Compound	Space group	Theory	Remark	ΔH_f [eV per atom]
lanthanum iron palladium oxide (La2FePdO6)	R-3, #148	PBEsol	not the ground state	-2.2
K2MgZrSe3S	Pm, #6	r2SCAN	-	-1.6